Computed values

uncovered monoclinic HfO₂ (1̄11), etch step CF3I(g) → CF3 (on 1 Hf and 1 O) + I (on 2 Hf) (CF3I breaking its C-I bond), in-plane supercell area: 1.31 nm2 | transition-state theory on rev-vdW-DF2//r2SCAN+rVV10 (remark: not checked against measurements) | log10 r (r in s⁻¹ per free site) from the gas phase at 1 Torr, 25 °C: -20.6 | log10 r (r in s⁻¹ per free site) from the gas phase at 1 Torr, 250 °C: -11.3 | log10 r (r in s⁻¹ per free site) from the gas phase at 1 Torr, 600 °C: -6.1 | log10 of the rate constant (s⁻¹) from the adsorbed state at 25 °C: -17.2 | log10 of the rate constant (s⁻¹) from the adsorbed state at 250 °C: -4.3 | log10 of the rate constant (s⁻¹) from the adsorbed state at 600 °C: 2.5
fluorinated α-Al2O3(0001), with 15.3 bridging F per nm², etch step *AlF3 + HF(g) → *AlF3-F + H (on 1 O) (HF splitting its H-F bond), lateral cell size: 1.37 nm² | transition-state theory on RPBE//r2SCAN+rVV10 (remark: not checked against measurements; a lower path may exist; a surface atom is also pulled from its site) | log₁₀ of the barrier-crossing rate (s⁻¹ per free site) from the gas phase at 25 °C and 1 Torr: -71.0 | log₁₀ of the barrier-crossing rate (s⁻¹ per free site) from the gas phase at 250 °C and 1 Torr: -39.3 | log₁₀ of the barrier-crossing rate (s⁻¹ per free site) from the gas phase at 600 °C and 1 Torr: -22.5
Si(111) with one H on each top Si atom, etch step (*Si)SiF3 + H2O2(g) → *Si(OH) + SiF3(OH)(g) (H2O2 breaking the last Si-Si back bond; once the site has reacted with 2 HF), in-plane supercell area: 1.15 nm2 | transition-state theory on RPBE//r2SCAN+rVV10 (remark: r2SCAN+rVV10 missed its lab check on barriers; a lower path may exist) | log10 r (r in s⁻¹ per free site) from the gas phase at 1 Torr, 25 °C: -15.2 | log10 r (r in s⁻¹ per free site) from the gas phase at 1 Torr, 250 °C: -7.9 | log10 r (r in s⁻¹ per free site) from the gas phase at 1 Torr, 600 °C: -3.7
Cl-terminated Ge(111) (one Cl per surface Ge atom), etch step (*Ge)3GeCl + NH3(g) → (*Ge)3Ge(NH2) + HCl(g) (NH3 replacing Cl), lateral cell size: 1.25 nm² | transition-state theory on RPBE//r2SCAN+rVV10 (remark: r2SCAN+rVV10 missed its lab check on barriers; other bonds change too) | log₁₀ of the barrier-crossing rate (s⁻¹ per free site) from the gas phase at 25 °C and 1 Torr: -15.8 | log₁₀ of the barrier-crossing rate (s⁻¹ per free site) from the gas phase at 250 °C and 1 Torr: -8.3 | log₁₀ of the barrier-crossing rate (s⁻¹ per free site) from the gas phase at 600 °C and 1 Torr: -4.2
bare anatase TiO2(001), etch step *TiF + HF(g) → *TiF-F + H (on 1 OH) (HF splitting its H-F bond; once the site has reacted with 1 HF), 1.28 nm² cell | transition-state theory on RPBE//r2SCAN+rVV10 (remark: not checked against measurements; a barrierless path may exist; a lower path may exist) | log10 r (r in s⁻¹ per free site) from the gas phase at 1 Torr, 25 °C: -8.9 | log10 r (r in s⁻¹ per free site) from the gas phase at 1 Torr, 250 °C: -3.7 | log10 r (r in s⁻¹ per free site) from the gas phase at 1 Torr, 600 °C: -0.9 | log10 of the rate constant (s⁻¹) from the adsorbed state at 25 °C: -1.5
amorphous SiO2 with 4.1 OH per nm², etch step (*O)2Si(OH)2 + H2O(g) → (*O)Si(OH)3 + *OH (H2O breaking the Si-O back bond, with a neighbouring group of the surface as the proton's relay; once the site has reacted with 1 H2O), at the Si that starts bonded to O at 1.61, O at 1.63, O at 1.63 and O at 1.63 Å, whose 1.63 Å bond breaks, 1.45 nm² cell | transition-state theory on r2SCAN+rVV10 (remark: this method missed its lab check on barriers; one patch of a glass that a learned potential made; one site of one small amorphous model; the surface is metastable, as it has a lower form) | log₁₀ of the barrier-crossing rate (s⁻¹ per free site) from the gas phase at 250 °C and 1 Torr: -9.1 | log₁₀ of the barrier-crossing rate (s⁻¹ per free site) from the gas phase at 600 °C and 1 Torr: -5.0 | log10 of the rate constant in s⁻¹ for reaction from the adsorbed state at 25 °C: -18.0 | log10 of the rate constant in s⁻¹ for reaction from the adsorbed state at 250 °C: -5.4 | log10 of the rate constant in s⁻¹ for reaction from the adsorbed state at 600 °C: 1.2
otherwise H-terminated Si(001)-(2×1), reaction SiHCl3(g) → SiHCl2* + Cl* (dissociative adsorption; SiHCl2 goes to the As atom and Cl to the Si atom) at the two atoms of one dimer (bare Si and bare As), 2.36 nm² simulation cell | transition-state theory on RPBE//r2SCAN+rVV10 (remark: r2SCAN+rVV10 missed its lab check on barriers) | log10 r (r in s⁻¹ per free site), from the gas phase at 1 Torr and 400 °C: -9.7 | log10 r (r in s⁻¹ per free site), from the gas phase at 1 Torr and 600 °C: -7.1 | log10 r (r in s⁻¹ per free site), from the gas phase at 1 Torr and 800 °C: -5.4 | log10 r (r in s⁻¹ per free site), from the gas phase at 1 Torr and 1000 °C: -4.3
clean, fully strained Ge₀.₈₇₅Sn₀.₁₂₅(001)-2×1, lattice-matched in plane to Ge (strain −1.9%), reaction Si2H6(g) → Si2H5* + H* (dissociative adsorption) at the two atoms of one dimer (bare Ge and bare Ge), 2.56 nm² simulation cell | transition-state theory on rev-vdW-DF2//r2SCAN+rVV10 (remark: r2SCAN+rVV10 missed its lab check on barriers; one random arrangement of the alloy) | log10 r (r in s⁻¹ per free site), from the gas phase at 1 Torr and 300 °C: -0.1 | log10 r (r in s⁻¹ per free site), from the gas phase at 1 Torr and 400 °C: 0.2 | log10 r (r in s⁻¹ per free site), from the gas phase at 1 Torr and 500 °C: 0.4 | log10 of the rate constant in s⁻¹ from the adsorbed state at 300 °C: 7.0 | log10 of the rate constant in s⁻¹ from the adsorbed state at 400 °C: 7.7 | log10 of the rate constant in s⁻¹ from the adsorbed state at 500 °C: 8.3
Si0.5Ge0.5(100)-(2×1), with one H on each dimer atom, etch step (*Ge)(*GeH)(*Si)SiF + HF(g) → (*Ge)(*Si)SiF2 + *GeH2 (HF breaking the Si-Ge dimer bond), at a site where one Si atom starts bonded to F at 1.61, Si at 2.36, Ge at 2.39, Ge at 2.45 Å, 1.22 nm² cell | transition-state theory on HSE06-D3(BJ)//r2SCAN+rVV10 (remark: r2SCAN+rVV10 missed its lab check on barriers; one random arrangement of the alloy) | log10 r (r in s⁻¹ per free site) from the gas phase at 1 Torr, 25 °C: -15.7 | log10 r (r in s⁻¹ per free site) from the gas phase at 1 Torr, 250 °C: -7.6 | log10 r (r in s⁻¹ per free site) from the gas phase at 1 Torr, 600 °C: -3.2 | log10 of the rate constant (s⁻¹) from the adsorbed state at 25 °C: -11.1 | log10 of the rate constant (s⁻¹) from the adsorbed state at 250 °C: -1.0 | log10 of the rate constant (s⁻¹) from the adsorbed state at 600 °C: 4.4
fluorinated (101̄0)-oriented wurtzite ZnO, fluorine areal density 11.9×10¹⁴ cm⁻², ligand transfer F* + CCl4 → Cl* + CFCl3, which hands Cl to a top Zn atom (originally bonded to 4 F and 1 O), in-plane supercell area: 1.34 nm2 | transition-state theory on rev-vdW-DF2//r2SCAN+rVV10 (remark: r2SCAN+rVV10 missed its lab check on barriers; a higher saddle may lie on the way; the surface is metastable, as it has a lower form) | log10 r (r in s⁻¹ per free site) from the gas phase at 1 Torr, 150 °C: -1.8 | log10 r (r in s⁻¹ per free site) from the gas phase at 1 Torr, 250 °C: -1.1 | log10 r (r in s⁻¹ per free site) from the gas phase at 1 Torr, 350 °C: -0.6 | log10 of the rate constant (s⁻¹) from the adsorbed state at 150 °C: 5.5 | log10 of the rate constant (s⁻¹) from the adsorbed state at 250 °C: 6.8 | log10 of the rate constant (s⁻¹) from the adsorbed state at 350 °C: 7.7
(0001) face of beta-Si₃N₄ carrying 6.0 NH₂ and 6.0 NH groups per square nanometer, etch step (*N)2(*NH)SiF + H2O(g) → (*N)2SiF(OH)···*NH2 (H2O adding across the Si-N back bond (to *NH); biaxially strained by +2%), lateral cell size: 1.56 nm² | transition-state theory on HSE06-D3(BJ)//r2SCAN+rVV10 (remark: r2SCAN+rVV10 missed its lab check on barriers) | log₁₀ of the barrier-crossing rate (s⁻¹ per free site) from the gas phase at 25 °C and 1 Torr: -18.7 | log₁₀ of the barrier-crossing rate (s⁻¹ per free site) from the gas phase at 250 °C and 1 Torr: -10.1 | log₁₀ of the barrier-crossing rate (s⁻¹ per free site) from the gas phase at 600 °C and 1 Torr: -5.3 | log10 of the rate constant in s⁻¹ for reaction from the adsorbed state at 25 °C: -15.2 | log10 of the rate constant in s⁻¹ for reaction from the adsorbed state at 250 °C: -4.1 | log10 of the rate constant in s⁻¹ for reaction from the adsorbed state at 600 °C: 1.8
YF₃ surface with (010) orientation, ligand transfer F* + SiCl4 → Cl* + SiFCl3, which hands Cl to a top Y atom (originally bonded to 8 F), in-plane supercell area: 1.66 nm2 | transition-state theory on ωB97M-V//r2SCAN+rVV10 (remark: r2SCAN+rVV10 missed its lab check on barriers) | log10 r (r in s⁻¹ per free site) from the gas phase at 1 Torr, 150 °C: -2.7 | log10 r (r in s⁻¹ per free site) from the gas phase at 1 Torr, 250 °C: -2.0 | log10 r (r in s⁻¹ per free site) from the gas phase at 1 Torr, 350 °C: -1.5 | log10 of the rate constant (s⁻¹) from the adsorbed state at 150 °C: 2.5 | log10 of the rate constant (s⁻¹) from the adsorbed state at 250 °C: 4.3 | log10 of the rate constant (s⁻¹) from the adsorbed state at 350 °C: 5.6
H-covered InP(001)-2×2, reaction Zn(C2H5)2(g) + H* → ZnC2H5* + C2H6(g) (exchange with a surface group; the molecule's C atom bonds to the surface group's H atom, and the rest of the molecule stays on the surface) at a surface P atom, one H on each dimer, 1.39 nm² cell | transition-state theory on r2SCAN+rVV10 (remark: not checked against measurements) | log10 r (r in s⁻¹ per free site), from the gas phase at 1 Torr and 400 °C: -0.7 | log10 r (r in s⁻¹ per free site), from the gas phase at 1 Torr and 550 °C: -0.4 | log10 r (r in s⁻¹ per free site), from the gas phase at 1 Torr and 700 °C: -0.1 | log10 of the rate constant in s⁻¹ from the adsorbed state at 400 °C: 5.7 | log10 of the rate constant in s⁻¹ from the adsorbed state at 550 °C: 7.0 | log10 of the rate constant in s⁻¹ from the adsorbed state at 700 °C: 7.8
uncovered monoclinic WO₃ (001), etch step COF2(g) → COF (on 1 O) + F (on 1 W) (COF2 breaking its C-F bond), in-plane supercell area: 1.08 nm2 | transition-state theory on RPBE//r2SCAN+rVV10 (remark: not checked against measurements; a higher saddle may lie on the way) | log10 r (r in s⁻¹ per free site) from the gas phase at 1 Torr, 25 °C: -27.0 | log10 r (r in s⁻¹ per free site) from the gas phase at 1 Torr, 250 °C: -15.2 | log10 r (r in s⁻¹ per free site) from the gas phase at 1 Torr, 600 °C: -8.7
LaF₃ surface with (0001) orientation, ligand transfer F* + SiCl2(CH3)2 → Cl* + SiFCl(CH3)2, which hands Cl to a top La atom (originally bonded to 9 F), in-plane supercell area: 1.33 nm2 | transition-state theory on r2SCAN+rVV10 (remark: this method missed its lab check on barriers; other bonds change too) | log10 r (r in s⁻¹ per free site) from the gas phase at 1 Torr, 150 °C: 0.5 | log10 r (r in s⁻¹ per free site) from the gas phase at 1 Torr, 250 °C: 0.5 | log10 r (r in s⁻¹ per free site) from the gas phase at 1 Torr, 350 °C: 0.6 | log10 of the rate constant (s⁻¹) from the adsorbed state at 150 °C: 4.8 | log10 of the rate constant (s⁻¹) from the adsorbed state at 250 °C: 6.3 | log10 of the rate constant (s⁻¹) from the adsorbed state at 350 °C: 7.2
otherwise bare GaN(101̄0), reaction H2(g) + CH3* → H* + CH4(g) (exchange with a surface group; the molecule's H atom bonds to the surface group's C atom, and the rest of the molecule stays on the surface) at a surface Ga atom, H on an adjacent N, 1.32 nm² surface cell | transition-state theory on r2SCAN+rVV10 (remark: not checked against measurements) | log10 r (r in s⁻¹ per free site), from the gas phase at 1 Torr and 700 °C: -1.8 | log10 r (r in s⁻¹ per free site), from the gas phase at 1 Torr and 900 °C: -1.0 | log10 r (r in s⁻¹ per free site), from the gas phase at 1 Torr and 1100 °C: -0.3